First-principles data

formula	symmetry	functional	calculated band gap [eV]	measured
fresnoite-type TiBa2Ge2O8	P4bm	GW (G0W0@r2SCAN)	6.29	-
PaLiAsN	P4/nmm	r2SCAN	0.26	-
C14H11BrO2S	P2_1	HSE06	2.85	-
InAg2LiCl6	R3	HSE06	3.59	-
SnNiHf half-Heusler	-	r2SCAN	0.50	band gap = 0.22 eV (half-Heusler, approximate, undoped)
SiAsCl	R3m	HSE06	2.67	-
α-MoB2	-	r2SCAN	0.00	band gap = 0 eV (hexagonal, metallic, no gap)
LaCrAsO	P4/nmm	HSE06	0.00	-
BaSi7P10	P1	HSE06	1.38	-
NbAgS3	Cmcm	HSE06	0.28	-
MnGe2F6	C2/c	HSE06	4.79	-
TlIBr4	C2/c	HSE06	1.77	-